Calculated properties

MgZnCo4S8 in F-43m, -3% biaxial strain in the (111) plane by evGW@r²SCAN => computed band-gap energy 1.6 eV